Calculated properties

Sr3Hf2(CN2)7 (C2221); r2SCAN; magnetic moment: 0.00 μB per atom
tetragonal Ag1 Br5 Cl4 (No. 82); r²SCAN+rVV10; magnetic moment: 0.00 μB per atom
tetragonal yttrium orthophosphate (No. 88); r2SCAN; magnetic moment: 0.00 μB per atom
cubic Ga1 Nb6 Te1 (No. 200); r2SCAN; magnetic moment: 0.00 μB per atom
HgAlF4 (P-1); r2SCAN; magnetic moment: 0.00 μB per atom
hexagonal Au2 Ge1 Si1 Sr2 (No. 187); r2SCAN; magnetic moment: 0.11 μB per atom
TlVOF4 (P4); r2SCAN; magnetic moment: 0.00 μB per atom
orthorhombic In5 Sr3 (No. 63); r2SCAN; magnetic moment: 0.00 μB per atom
orthorhombic Al1 Si1 Ti1 (No. 63); r2SCAN; magnetic moment: 0.00 μB per atom
tetragonal cesium hexabromobismuthate(III) (No. 84); r²SCAN+rVV10; magnetic moment: 0.00 μB per atom
tetragonal Au2 P2 Th1 (No. 141); r2SCAN; magnetic moment: 0.00 μB per atom
trigonal As1 Ba2 C6 (No. 164); r²SCAN+rVV10; magnetic moment: 0.00 μB per atom